We ran HISS+SOC on tetragonal InHfSc2C (P4/mmm) and found that its lowest optical phonon frequency at Γ (imaginary shown as negative) is 129.9 1/cm.

When rhombohedral GeBi2Te4 (R-3m) (uniaxially strained by -1.2% along [1-100]) is calculated with rVV10, the strain energy per atom is 0.784 meV/atom and the longitudinal stress in uniaxial tension (+) or compression (−) is -0.613 GPa.

We ran r2SCAN on tetragonal La2Pd2PBiO2 (P4mm) and found that its average volume per atom is 20 A^3/atom.

When rhombohedral HfZnO3 (R3c) is calculated with PBEsol+U (remark: doubtful), the orientationally averaged effective hole mass (harmonic average) is 1.621 m_e.

We ran PBEsol on Cd7Sn (Fm-3m) (remark: without LO-TO splitting) and found that its highest Γ-point phonon frequency is 135 1/cm.

When BaSrGa2 (P4/mmm) is calculated with PET-MAD-S 1.6 (machine-learned potential), the elastic constant C44 is 23.80 GPa, the Poisson's ratio (Voigt–Reuss–Hill average) is 0.218, the aggregate compressional wave velocity V_P is 3.561 km/s, the shear sound speed (polycrystalline) is 2.138 km/s and the elastic-constant Debye temperature T_D is 223.2 K.

When tetragonal Ti2Ta2GeSi (P4mm) is calculated with vdW-DF3-opt1 (remark: doubtful: it includes the strain energy of another functional's geometry), the ΔH_f is -0.5 eV atom⁻¹.

We ran PBEsol on tetragonal Y3Si2 (P4/mbm) and found that its average volume per atom is 23 A^3/atom.

We ran r2SCAN on Sn3Si2 (Imm2) (+1% uniaxial strain along [010]) (remark: without LO-TO splitting) and found that its highest Γ-point phonon frequency is 383 1/cm.

We ran PBEsol on rhombohedral SiZrCN (R3m) (remark: doubtful: the cell is unstable against strain in DFT) and found that its elastic constant C11 is 351.0 GPa, its elastic constant C12 is 252.1 GPa, its elastic constant C13 is 106.2 GPa, its elastic constant C33 is 503.6 GPa and its elastic constant C44 is 3.57 GPa.

We ran PBEsol on gamma''-Ni3Nb (I4/mmm) (uniaxially strained by +1% along [110], zero transverse strain) and found that its lowest optical phonon frequency at Γ (imaginary shown as negative) is 180.5 1/cm.

We ran LDA on tetragonal VBi2SbO8 (I-4) and found that its calculated band gap is 2.2 eV.

When monoclinic Bi2Fe2O7 (C2/m) is calculated with PBEsol, the lowest optical phonon frequency at Γ (imaginary shown as negative) is 67.50 1/cm.

We ran HISS on FeSi-type CoSi (uniaxially strained by +3% along [111]) and found that its calculated band gap is 0.0 eV.

We ran r2SCAN on Rh3Zn2Sb (P-3m1) and found that its near-Fermi-level density of states (DOS, window half-width ≈ 0.2 eV) is 0.514 states/eV per atom, its direction-averaged Drude plasma frequency is 4.516 eV, its Drude ħω_p (ab-plane component) is 4.413 eV, its intraband plasma energy for polarisation parallel to the c axis is 4.716 eV, its (ρλ)_avg over directions is 14.80 10⁻¹⁶ Ω m² and its ρλ perpendicular to the c-axis is 14.89 10⁻¹⁶ Ω m².

We ran WC on tetragonal Rb2SCl4I2 (I4/mmm) (remark: doubtful) and found that its effective mass of electrons is 0.16 m_e.